Simulation summary

| compound | symmetry | system | theory | net magnetization [μ_B/atom] |
|---|---|---|---|---|
| Re3Se5S | - | two-dimensional structure | DFT (r2SCAN) | 0.3 |
| RbFePO4 | P21 | - | DFT (r2SCAN) | 0.0 |